Calculated properties

Q: What does transition-state theory on HSE06-D3(BJ)//r2SCAN+rVV10 give for the reaction Ru(dmbd)(CO)3 → Ru(dmbd)(CO)2* + CO (Ru(dmbd)(CO)3 = tricarbonyl(2,3-dimethylbutadiene)ruthenium) on hydroxylated monoclinic HfO2(-111), with 2.3 terminal OH and 2.3 bridging OH per nm² (1.31 nm² cell, gas at 10 Pa) (remark: r2SCAN+rVV10 missed its lab check on sticking probabilities; with estimated vibrations)?
A: The log10 of the net rate per site in s⁻¹ at 150 °C, for this reaction in the absence of competing ones is -6.8, the log10 of the net rate per site in s⁻¹ at 250 °C, for this reaction in the absence of competing ones is -5.8, the log10 of the net rate per site in s⁻¹ at 350 °C, for this reaction in the absence of competing ones is -5.0 and the log10 of the net rate per site in s⁻¹ at 450 °C, for this reaction in the absence of competing ones is -4.5.

Q: What does transition-state theory on r2SCAN+rVV10 give for the reaction RuO4 → RuO3* + O* on bare copper(110) (1.08 nm² supercell, gas pressure 10 Pa) (remark: this method missed its lab check on sticking probabilities; the product can fall back, so it assumes a further step that takes 1 s)?
A: The log10 of the net rate per site in s⁻¹ at 150 °C, for this reaction in the absence of competing ones is -0.7, the log10 of the net rate per site in s⁻¹ at 250 °C, for this reaction in the absence of competing ones is -0.6, the log10 of the net rate per site in s⁻¹ at 350 °C, for this reaction in the absence of competing ones is -0.5 and the log10 of the net rate per site in s⁻¹ at 450 °C, for this reaction in the absence of competing ones is -0.4.

Task: estimate the transition-state theory on rev-vdW-DF2//r2SCAN+rVV10 result for the reaction [C6H6N]* + Ru(chd)(CO)3 → [C6H6N]Ru(chd)(CO)2* + CO (Ru(chd)(CO)3 = tricarbonyl(1,3-cyclohexadiene)ruthenium) at a full inhibitor layer of aniline (bound by aniline → C6H6N* + ½ H2; 4.5 per nm²), less one molecule per cell, on clean TiN(100) (1.78 nm² supercell, gas pressure 10 Pa) (remark: not checked against measurements; a spectator ligand has slipped on or left its metal; an unconfirmed saddle; the separated products may be too high; with estimated vibrations).
Answer: log10 of the net rate per site in s⁻¹ at 150 °C, for this reaction in the absence of competing ones -26.3, log10 of the net rate per site in s⁻¹ at 250 °C, for this reaction in the absence of competing ones -21.7 and log10 of the net rate per site in s⁻¹ at 350 °C, for this reaction in the absence of competing ones -18.5

Q: What does transition-state theory on HSE06-D3(BJ)//r2SCAN+rVV10 give for the reaction O-H* + RuCpEt(CO)2 → O-Ru(C5H5)(CO)2* + C2H6 (RuCpEt(CO)2 = dicarbonyl(cyclopentadienyl)(ethyl)ruthenium) at a full inhibitor layer of acetic acid (bound by AcOH + OH* → C2H3O2* + H2O; 3.4 per nm²), less one molecule per cell, on amorphous SiO₂ film surface with an areal OH density of 4.1/nm² (1.45 nm² supercell, gas pressure 10 Pa) (remark: not checked against measurements; one patch of a glass that a learned potential made; the slab has a lower form; with estimated vibrations)?
A: The log10 of the net rate per site in s⁻¹ at 150 °C, for this reaction in the absence of competing ones is -11.9, the log10 of the net rate per site in s⁻¹ at 250 °C, for this reaction in the absence of competing ones is -9.9 and the log10 of the net rate per site in s⁻¹ at 350 °C, for this reaction in the absence of competing ones is -8.5.